Calculated properties

Q: What does r2SCAN meta-GGA give for cubic ScPtZnIn (space group F-43m)?
A: The average Bader volume of Sc is 10.8 Å^3, the average Bader volume of Pt is 25.2 Å^3, the average Bader volume of Zn is 16.1 Å^3 and the average Bader volume of In is 18.0 Å^3.

Q: What does r2SCAN meta-GGA give for hexagonal V<sub>12</sub>As<sub>7</sub> (space group P-6)?
A: The average Bader volume of V is 11.3 Å^3 and the average Bader volume of As is 19.8 Å^3.

Task: estimate the r2SCAN meta-GGA result for hexagonal Li<sub>6</sub>WP<sub>4</sub> (space group P6<sub>3</sub>mc).
Answer: average Bader volume of Li 3.8 Å^3, average Bader volume of W 17.4 Å^3 and average Bader volume of P 38.3 Å^3

Task: estimate the r2SCAN meta-GGA result for monoclinic Ti<sub>3</sub>Co<sub>2</sub>Si<sub>4</sub> (space group C2/m).
Answer: average Bader volume of Ti 10.1 Å^3, average Bader volume of Co 13.5 Å^3 and average Bader volume of Si 16.1 Å^3

Q: What does r2SCAN meta-GGA give for trigonal BaSrCu<sub>2</sub>Ge<sub>2</sub> (space group P-3m1)?
A: The average Bader volume of Ba is 28.1 Å^3, the average Bader volume of Sr is 19.9 Å^3, the average Bader volume of Cu is 20.7 Å^3 and the average Bader volume of Ge is 29.2 Å^3.

Task: estimate the r2SCAN+rVV10 result for trigonal KCaInCl<sub>6</sub> (space group P-31c).
Answer: average Bader volume of K 21.6 Å^3, average Bader volume of Ca 13.2 Å^3, average Bader volume of In 13.6 Å^3 and average Bader volume of Cl 35.0 Å^3

Q: What does r2SCAN meta-GGA give for YRh3 (space group R-3m)?
A: The average Bader volume of Y is 14.6 Å^3 and the average Bader volume of Rh is 17.9 Å^3.

Task: estimate the r2SCAN+rVV10 result for monoclinic BaSnCl<sub>6</sub> (space group Cc).
Answer: average Bader volume of Ba 27.8 Å^3, average Bader volume of Sn 12.3 Å^3 and average Bader volume of Cl 30.7 Å^3